- an O vacancy with added H near the interface of monoclinic HfO2(001) on amorphous SiO2, 0.7 Å into the monoclinic HfO2 from interface 1: hybrid DFT (HSE06) (remark: one site in one model; the defect moves or rebonds away from this site; its rebonding leaves an atom further out short of a bond; includes a wider rearrangement of the stack; not checked against measurements) binding energy (positive if bound) relative to interstitial H 4.7 Å into the monoclinic HfO2 (Fermi level at the CBM of monoclinic HfO2) 0.56 eV